Calculated properties

Formula; Space group; System; Theory; Remark; Typical distance from F to the nearest F [Å]; Typical distance from F to the nearest Ti [Å]; Typical distance from F to the nearest Si [Å]; Typical distance from Ti to the nearest Ti [Å]; Typical distance from Ti to the nearest Si [Å]; Typical distance from Si to the nearest Si [Å]
titanium disilicide (TiSi2); No. 70; random substitution of silicon by fluorine, defect-to-lattice-site ratio 6.2:100, corresponding to 9% of the silicon positions; PBEsol; many defects may have changed form on relaxing; 2.51; 2.03; 2.65; 3.13; 2.53; 2.48